DFT results

r2SCAN with hybrid band edges run on amorphous Sc0.9Ti0.1O1.55 on GaN (remark: a learned potential made the glass; this method failed a lab check: barrier for electrons) finished: electron barrier height = 1.472 eV
r2SCAN with HSE06 band edges run on VNi3 on top of α-Ga2O3(0001) (remark: this method failed its lab check) finished: n-SBH = 0.81 eV
r2SCAN with hybrid band edges run on GaN covered by Sc0.7Ta0.3O1.8 (remark: a learned potential made the glass; this method failed a lab check: barrier for electrons) finished: electron barrier height = 1.283 eV
r2SCAN with hybrid band edges run on GaN covered by Al0.9In0.1O1.5 (remark: a learned potential made the glass; this method failed a lab check: barrier for electrons) finished: electron barrier height = 1.62 eV